Calculated properties

When Cu2Si2AsP3 (No. 5) (at a temperature of 600 K) is calculated with DFT (r2SCAN), the median phonon mean free path for heat conduction is 45 nm, the median speed of heat-carrying phonons is 3.0 km/s and the median lifetime of the phonons responsible for heat conduction is 14 ps.
We ran DFT (r2SCAN) on InGa7As8 (F-43m) and found that its square root of the per-axis mean-square displacement (MSD) of In at 0 K is 0.040 Å, its square root of the per-axis mean-square displacement (MSD) of Ga at 0 K is 0.043 Å and its square root of the per-axis mean-square displacement (MSD) of As at 0 K is 0.040 Å.
We ran DFT (r2SCAN) on CrGaS3 (No. 15) (at a temperature of 300 K) and found that its phonon thermal conductivity (κph) is 7.4 W m⁻¹ K⁻¹, its κL (isotopically pure) is 7.4 W m⁻¹ K⁻¹, its κph with boundary scattering for 100 nm grains is 3.0 W m⁻¹ K⁻¹, its phonon thermal diffusivity is 3.8 mm²/s, its isochoric volumetric heat capacity is 1.94 MJ/(m³ K) and its heat-capacity-weighted relative anharmonic linewidth (% of phonon frequency) is 2.0.
When the Ag 3d XPS peak of AlAgS2 (No. 156) (reference: silver, in space group 225) is calculated with DFT (r2SCAN), the EB referred to the valence-band maximum (VBM) is 367.37 eV, the XPS chemical shift is -0.93 eV, the initial-state shift is -1.87 eV and the relaxation contribution to the binding energy shift is 0.94 eV.
When Ce2BaO4 (No. 62) is calculated with r2SCAN+U, the centroid of the Ba-projected phonon DOS is 99 cm-1, the centroid of the Ce-projected phonon DOS is 137 cm-1 and the centroid of the O-projected phonon DOS is 305 cm-1.
When Ba3SrS4 (Cmmm) is calculated with r2SCAN+rVV10, the distance between the nearest strontium and sulfur atoms is 3.09 Å and the distance between the nearest barium and sulfur atoms is 3.15 Å.
We ran r2SCAN + SOC on hole-type charge carriers in NbTe4 (No. 124) (remark: The undoped crystal's own electrons and holes change the coefficient by 10 μV/K or more up to 10²¹ per cm³ at 300 K, up to 10²¹ at 600 K and up to 10²¹ at 900 K, and the second set's often at heavier doping and lower temperature too. Those values, of which some even have their sign reversed, hang on the overlap, and on giving electrons and holes the same relaxation time. r2SCAN can close a real gap. HSE06 gives these bands no gap) and found that its thermoelectric power at 300 K and a carrier density of 1e+18 cm⁻³ is -9 uV/K, its thermoelectric power at 300 K and a carrier density of 1e+19 cm⁻³ is -9 uV/K, its thermoelectric power at 300 K and a carrier density of 1e+20 cm⁻³ is -9 uV/K and its thermoelectric power at 300 K and a carrier density of 1e+21 cm⁻³ is -13 uV/K.
We ran hybrid DFT (HSE06) on inverse spinel Fe2CuO4 (No. 74) and found that its ε∞ is 5.45, its real part of the refractive index is 2.34, its Δn is 0.155, its reflectance in the transparent region below the gap is 0.160 and its electronic polarisability is 10.6 Å³ per formula unit.
We ran r2SCAN+rVV10 on TaCs3S4 (No. 62) and found that its F_vib(50 K) is 25 meV per atom, its F_vib(100 K) is 17 meV per atom, its F_vib(200 K) is -12 meV per atom, its F_vib(298 K) is -51 meV per atom, its F_vib(600 K) is -216 meV per atom and its F_vib(1000 K) is -494 meV per atom.
When AgYSe2 (No. 19) is calculated with DFT (r2SCAN), the static dielectric constant is 16.2.
We ran r2SCAN+U on tetragonal CoLa2O4 (No. 139) (remark: has imaginary modes) and found that its most imaginary phonon frequency is -123 cm-1, its highest lattice vibrational frequency is 744 cm-1 and its highest Γ-point LO phonon wavenumber is 704 cm-1.
We ran r2SCAN+U on InMoO4 (C2/c) (at 300 K) and found that its third-order anharmonic force in classically sampled thermal configurations as a percent of the harmonic force is 14, its 4ph percentage of the scattering rate of heat-carrying modes is 11 and its percent of lattice heat conduction due to interband phonon tunneling is 9.
We ran HSE06 + SOC on OsSc4Cl4 (No. 15) (remark: The electrons are so heavy that they may hop rather than move in bands, which the calculation assumes) and found that its intrinsic electron or hole concentration at 600 K is 3.4e+15 per cm³ and its intrinsic electron or hole concentration at 900 K is 3.9e+17 per cm³.
We ran r2SCAN+U+rVV10 on CrMn5O12 (No. 12) and found that its rms displacement of O along the a axis at 298 K is 0.071 Å, its u_rms(O) along b at 298 K is 0.070 Å and its √⟨u_c²⟩ of O at 298 K is 0.088 Å.
When SnCaO3 (No. 63) is calculated with DFT (r2SCAN), the ε∞ is 3.92, the ionic dielectric constant ε_ion is 8.60, the real part of the refractive index is 1.98, the Δn is 0.080, the reflectance in the transparent region below the gap is 0.108 and the electronic polarisability is 7.17 Å³ per formula unit.
When SnAlCuS4 (No. 74) is calculated with DFT (r2SCAN), the distance between the nearest copper and sulfur atoms is 2.30 Å, the distance between the nearest aluminum and sulfur atoms is 2.44 Å and the distance between the nearest tin and sulfur atoms is 2.54 Å.
We ran DFT (r2SCAN) on monoclinic Ga2CaO4 and found that its distance between the nearest gallium and oxygen atoms is 1.83 Å and its distance between the nearest calcium and oxygen atoms is 2.27 Å.
We ran DFT (r2SCAN) on Zn2Cu2Sr3As4 (No. 164) (at a temperature of 300 K) and found that its ω at 50% κph accumulation is 54 cm-1 and its ω at 90% κph accumulation is 122 cm-1.
We ran DFT (r2SCAN) on MoSi2-type ZnTi2 (No. 139) and found that its superconducting pairing gap is 0.46 meV, its superconducting gap spread is 63 %, its London magnetic penetration depth is 65 nm, its coherence length ξ is 89 nm, its phonon-enhanced Sommerfeld coefficient is 11 mJ/(K² mol of formula units) and its DOS at EF summed over both spin channels is 0.92 per eV per atom.
We ran DFT (r2SCAN) on ZnCd3O4 (No. 215) and found that its square root of the per-axis mean-square displacement (MSD) of Cd at 298 K is 0.127 Å, its square root of the per-axis mean-square displacement (MSD) of Zn at 298 K is 0.118 Å and its square root of the per-axis mean-square displacement (MSD) of O at 298 K is 0.122 Å.
We ran DFT (r2SCAN) on lacroixite (NaAlPO4F) and found that its rms displacement of Na along the a axis at 298 K is 0.122 Å, its u_rms(Na) along b at 298 K is 0.074 Å, its √⟨u_c²⟩ of Na at 298 K is 0.176 Å, its rms displacement of Al along the a axis at 298 K is 0.064 Å, its u_rms(Al) along b at 298 K is 0.062 Å and its √⟨u_c²⟩ of Al at 298 K is 0.059 Å.
When ZnP3 (Pmmn) (at 600 K) is calculated with DFT (r2SCAN) (remark: metallic, and in good metals electrons carry most of the heat; the lattice part leaves out scattering by electrons, so may be too high), the κph ∥ a is 6.3 W m⁻¹ K⁻¹, the lattice thermal conductivity along the b axis is 7.0 W m⁻¹ K⁻¹ and the lattice thermal conductivity along [001] is 5.0 W m⁻¹ K⁻¹.
We ran DFT (r2SCAN) on Ag6GeF12 (R-3) and found that its average on-site harmonic force constant for silver is 97 N/m, its average on-site harmonic force constant for germanium is 538 N/m and its average on-site harmonic force constant for fluorine is 93 N/m.
When electrons in the conduction band of Zn3Ag2F8 (No. 12) is calculated with r2SCAN + SOC, the maximum PF/τ at 300 K is 3.0 ×10¹⁰ W/(m K² s), the maximum PF/τ at 600 K is 8.2 ×10¹⁰ W/(m K² s) and the maximum PF/τ at 900 K is 15 ×10¹⁰ W/(m K² s).